First-principles data

SrZnBi2 (I4/mmm), (103) surface, ending in Bi over Zn and, on the other side, ending in Bi over Bi and Zn / r2SCAN+rVV10 / mean specific surface energy 0.66 J/m2 / half the trace of the mean surface stress tensor (tensile positive) 0.5 N/m
Cr3Pt (111) surface (Pm-3n, no. 223), top layer 3 Cr, then Pt and, on the other side, top layer Pt, then 3 Cr / r²SCAN / mean specific surface energy 2.11 J/m2 / half the trace of the mean surface stress tensor (tensile positive) 0.1 N/m
filled skutterudite LaPt4Ge12 (100) surface, top layer LaGe4, then 4 Ge and, on the other side, top layer 4 Ge, then 4 Pt / r²SCAN / mean specific surface energy 1.02 J/m2 / half the trace of the mean surface stress tensor (tensile positive) -0.5 N/m
stannite-type copper manganese tin selenide (110) surface, top layer 0.5 Se (out of Cu2Se2), then MnSnSe2 and, on the other side, top layer Cu2Se1.5 (out of Cu2Se2), then MnSnSe2 / r²SCAN / mean specific surface energy 0.52 J/m2 / half the trace of the mean surface stress tensor (tensile positive) 0.7 N/m
CaMnIrGe2 (I-4m2), (101) surface, ending in half a plane of Ca over Mn and, on the other side, ending in half a plane of Ca over Ir / r²SCAN / mean specific surface energy 1.34 J/m2 / half the trace of the mean surface stress tensor (tensile positive) 0.0 N/m
Sc3HfAl8 (R3m), (10-11) surface, ending in Sc over 3 Al, Sc, Al and Hf and, on the other side, ending in Al over Sc, 3 Al and Hf / r²SCAN / mean specific surface energy 1.52 J/m2 / half the trace of the mean surface stress tensor (tensile positive) 1.7 N/m
AZTS (001) surface (I-4, no. 82), top layer a half layer of AgZn, then 2 S / r²SCAN / mean specific surface energy 0.64 J/m2 / half the trace of the mean surface stress tensor (tensile positive) -0.1 N/m
Sc2PtCuGa4 (Amm2), (001) surface, ending in Cu over 2 Ga and, on the other side, ending in Pt over 2 Ga / r²SCAN / mean specific surface energy 1.31 J/m2 / half the trace of the mean surface stress tensor (tensile positive) 1.7 N/m